Computed values

Compound, Symmetry, Method, Electronic density of states near the Fermi level (within about 0.4 eV) [states/eV per atom]
tetragonal ZrTi3Au4, P4mm, HSEsol, 0.391